DFT (r2SCAN) predicts that Y2Pd3CuAl4 in P-4m2, #115 has an ε_2 at 3 eV excluding the intraband (Drude) term of 4.4 and an ε_2 at 5 eV excluding the intraband (Drude) term of 7.6.
DFT (r2SCAN) gives SrGe2 in P63mc an ε_2 at 0.5 eV excluding the intraband (Drude) term of 3.3, an ε_2 at 0.75 eV excluding the intraband (Drude) term of 3.0, an ε_2 at 1 eV excluding the intraband (Drude) term of 2.6, an ε_2 at 1.25 eV excluding the intraband (Drude) term of 3.9, an ε_2 at 1.5 eV excluding the intraband (Drude) term of 7.2 and an ε_2 at 2 eV excluding the intraband (Drude) term of 14.
DFT (r2SCAN) predicts that GdNi2P2 in I4/mmm has an ε_2 at 0.5 eV excluding the intraband (Drude) term of 18, an ε_2 at 0.75 eV excluding the intraband (Drude) term of 29, an ε_2 at 1 eV excluding the intraband (Drude) term of 36, an ε_2 at 1.25 eV excluding the intraband (Drude) term of 26, an ε_2 at 1.5 eV excluding the intraband (Drude) term of 18 and an ε_2 at 2 eV excluding the intraband (Drude) term of 15.
DFT (r2SCAN) predicts that La5In4Ge in P4/mmm has an ε_2 at 3 eV excluding the intraband (Drude) term of 11 and an ε_2 at 5 eV excluding the intraband (Drude) term of 6.2.
DFT (r2SCAN) gives HfZrCu2 in P4/mmm, #123 an ε_2 at 3 eV excluding the intraband (Drude) term of 9.5 and an ε_2 at 5 eV excluding the intraband (Drude) term of 8.9.
DFT (r2SCAN) predicts that AgInSn2 in R3m has an ε_2 at 3 eV excluding the intraband (Drude) term of 12 and an ε_2 at 5 eV excluding the intraband (Drude) term of 2.8.
DFT (r2SCAN) predicts that Mg4Ag2ZnGa2 in P-1, #2 has an ε_2 at 0.5 eV excluding the intraband (Drude) term of 102, an ε_2 at 0.75 eV excluding the intraband (Drude) term of 76, an ε_2 at 1 eV excluding the intraband (Drude) term of 58, an ε_2 at 1.25 eV excluding the intraband (Drude) term of 49, an ε_2 at 1.5 eV excluding the intraband (Drude) term of 42 and an ε_2 at 2 eV excluding the intraband (Drude) term of 30.
DFT (r2SCAN) predicts that MoPd9Cu2 in P4/mmm, #123 has an ε_2 at 3 eV excluding the intraband (Drude) term of 14 and an ε_2 at 5 eV excluding the intraband (Drude) term of 5.4.
DFT (r2SCAN) gives Nb4Ru5Ir in P-1, #2 an ε_2 at 0.5 eV excluding the intraband (Drude) term of 70, an ε_2 at 0.75 eV excluding the intraband (Drude) term of 56, an ε_2 at 1 eV excluding the intraband (Drude) term of 43, an ε_2 at 1.25 eV excluding the intraband (Drude) term of 42, an ε_2 at 1.5 eV excluding the intraband (Drude) term of 41 and an ε_2 at 2 eV excluding the intraband (Drude) term of 39.
DFT (r2SCAN) predicts that Sc3Pt4Sn4 in Immm, #71 has an ε_2 at 0.5 eV excluding the intraband (Drude) term of 27, an ε_2 at 0.75 eV excluding the intraband (Drude) term of 22, an ε_2 at 1 eV excluding the intraband (Drude) term of 15, an ε_2 at 1.25 eV excluding the intraband (Drude) term of 22, an ε_2 at 1.5 eV excluding the intraband (Drude) term of 27 and an ε_2 at 2 eV excluding the intraband (Drude) term of 19.
DFT (r2SCAN) predicts that MgAg2Au3 in Cmmm has an ε_2 at 3 eV excluding the intraband (Drude) term of 4.4 and an ε_2 at 5 eV excluding the intraband (Drude) term of 4.3.
DFT (r2SCAN) predicts that Y3Mg3RhAl2 in P-62m, #189 has an ε_2 at 3 eV excluding the intraband (Drude) term of 8.8 and an ε_2 at 5 eV excluding the intraband (Drude) term of 6.2.